First-principles data

- Ba2Au2In3 in C2/m: r2SCAN electrons per atom (filled shells, Ba 5p) 6.0, band centre from the Fermi level (filled shells, Ba 5p) -14.08 eV, electrons per atom (filled shells, Au 5d) 9.7, band centre from the Fermi level (filled shells, Au 5d) -4.75 eV, electrons per atom (filled shells, In 5s) 1.4, band centre from the Fermi level (filled shells, In 5s) -5.32 eV